Computed values

r²SCAN gives NaAgCd2In2S6 in Pc (2 + 2 superlattice) an electron band mass of 0.19 m_e.